Calculated properties

Task: estimate the Boltzmann equation in r2SCAN result for rhombohedral Rh₂O₃ (R3̄c, rhombohedral) (temperature: 300).
Answer: Tr(κ_L)/3 at room temperature from DFT (r2SCAN) and the Boltzmann transport equation 66.23 W/(m K), κ_lat along the lowest-conductivity axis (T = 300 K, r²SCAN) 65.70 W/(m K), lattice thermal conductivity anisotropy ratio κ_max/κ_min at room temperature (BTE, r2SCAN) 1.02, r2SCAN BTE mode-averaged phonon linewidth normalized by frequency at room temperature 0.4 % and off-diagonal fraction κ_OD/κ_L at room temperature (BTE, r2SCAN) 0.0 %

Q: What does Boltzmann equation in r2SCAN give for monoclinic SrPtRh₂O₆ (C2/m, monoclinic) (temperature: 300)?
A: The Tr(κ_L)/3 at room temperature from DFT (r2SCAN) and the Boltzmann transport equation is 18.46 W/(m K).

Q: What does Boltzmann equation in r2SCAN give for BiSbO3 (P21/c) (temperature: 300)?
A: The Tr(κ_L)/3 at room temperature from DFT (r2SCAN) and the Boltzmann transport equation is 1.43 W/(m K).

Q: What does Boltzmann equation in r2SCAN give for orthorhombic Cs₂Cu₂SnS₄ (Fddd, orthorhombic)?
A: The Tr(κ_L)/3 at room temperature from DFT (r2SCAN) and the Boltzmann transport equation is 0.50 W/(m K), the lattice thermal conductivity anisotropy ratio κ_max/κ_min at room temperature (BTE, r2SCAN) is 2.63 and the lattice contribution to the thermal conductivity along the least conducting axis at room temperature, calculated by solving the BTE with the r²SCAN functional is 0.30 W/(m K).